At the r2SCAN meta-GGA level, YBiO3 (C2/c) shows a rms displacement at 298 K (Y, a) of 0.077 Å, a rms displacement at 298 K (Y, b) of 0.084 Å, a rms displacement at 298 K (Y, c) of 0.074 Å, a rms displacement at 298 K (Bi, a) of 0.095 Å, a rms displacement at 298 K (Bi, b) of 0.086 Å and a rms displacement at 298 K (Bi, c) of 0.093 Å.

According to r2SCAN meta-GGA, Ba2ZrTiN4 (P4mm) has a rms displacement at 298 K (Ba, c) of 0.092 Å, a rms displacement at 298 K (Ba, perpendicular to c) of 0.090 Å, a rms displacement at 298 K (Zr, c) of 0.065 Å, a rms displacement at 298 K (Zr, perpendicular to c) of 0.061 Å, a rms displacement at 298 K (Ti, c) of 0.068 Å and a rms displacement at 298 K (Ti, perpendicular to c) of 0.064 Å.

According to r2SCAN meta-GGA, BaCa2Ti2H14 (I4/mmm) has a rms displacement at 298 K (Ba, c) of 0.092 Å, a rms displacement at 298 K (Ba, perpendicular to c) of 0.092 Å, a rms displacement at 298 K (Ca, c) of 0.087 Å, a rms displacement at 298 K (Ca, perpendicular to c) of 0.090 Å, a rms displacement at 298 K (Ti, c) of 0.067 Å and a rms displacement at 298 K (Ti, perpendicular to c) of 0.074 Å.

At the r2SCAN meta-GGA level, ZnCrIrO6 (P42nm) shows a rms displacement at 298 K (O, c) of 0.068 Å and a rms displacement at 298 K (O, perpendicular to c) of 0.076 Å.

At the r2SCAN meta-GGA level, SrLaON (R3m) shows a rms displacement at 298 K (N, c) of 0.089 Å and a rms displacement at 298 K (N, perpendicular to c) of 0.088 Å.

According to r2SCAN meta-GGA, EuIrGe2 (Cmcm) has a rms displacement at 298 K (Eu, a) of 0.095 Å, a rms displacement at 298 K (Eu, b) of 0.092 Å, a rms displacement at 298 K (Eu, c) of 0.097 Å, a rms displacement at 298 K (Ir, a) of 0.091 Å, a rms displacement at 298 K (Ir, b) of 0.080 Å and a rms displacement at 298 K (Ir, c) of 0.091 Å.

At the r2SCAN+U level, CaNi(AsO4)(OH) (P212121) shows a rms displacement at 298 K (Ca, a) of 0.093 Å, a rms displacement at 298 K (Ca, b) of 0.092 Å, a rms displacement at 298 K (Ca, c) of 0.075 Å, a rms displacement at 298 K (Ni, a) of 0.067 Å, a rms displacement at 298 K (Ni, b) of 0.077 Å and a rms displacement at 298 K (Ni, c) of 0.074 Å.

At the r2SCAN meta-GGA level, Mn3Fe3Si2 (R3m) shows a rms displacement at 298 K (Mn, c) of 0.076 Å, a rms displacement at 298 K (Mn, perpendicular to c) of 0.079 Å, a rms displacement at 298 K (Fe, c) of 0.078 Å, a rms displacement at 298 K (Fe, perpendicular to c) of 0.078 Å, a rms displacement at 298 K (Si, c) of 0.086 Å and a rms displacement at 298 K (Si, perpendicular to c) of 0.085 Å.

At the r2SCAN+U level, VSiO(PO4)2 (P4/ncc) shows a rms displacement at 298 K (O, c) of 0.109 Å and a rms displacement at 298 K (O, perpendicular to c) of 0.098 Å.

According to r2SCAN meta-GGA, Ba3MgPt2O9 (P63/mmc) has a rms displacement at 298 K (O, c) of 0.097 Å and a rms displacement at 298 K (O, perpendicular to c) of 0.093 Å.

According to r2SCAN meta-GGA, Sm2MoO6 (C2/c) has a rms displacement at 298 K (Sm, a) of 0.072 Å, a rms displacement at 298 K (Sm, b) of 0.070 Å, a rms displacement at 298 K (Sm, c) of 0.068 Å, a rms displacement at 298 K (Mo, a) of 0.067 Å, a rms displacement at 298 K (Mo, b) of 0.070 Å and a rms displacement at 298 K (Mo, c) of 0.066 Å.

According to r2SCAN meta-GGA, ScIn(PO4)2 (I-4m2) has a rms displacement at 298 K (O, c) of 0.071 Å and a rms displacement at 298 K (O, perpendicular to c) of 0.085 Å.